Computed values

- (101) surface of α-cristobalite SiO2 with 4.9 Q³ silanols/nm², band of the Si-O stretch of OH bonded to Si (the lower in wavenumber of 2 such; one mode per cell) at the reacting site after the step O-SiMe3* + ZrCp(NMe2)3 → O-Zr(C5H5)(NMe2)2* + SiMe3(NMe2) (earlier: SiMe3(NMe2) binds at O-H and loses NMe2 as HNMe2), supercell cross-section 1.6 nm²: r2SCAN+rVV10 (remark: the product may have lower forms) mean length of the stretching bonds 1.634 Å, Cartesian force constant between the bond's two atoms (along the bond) 25.1 eV/Å²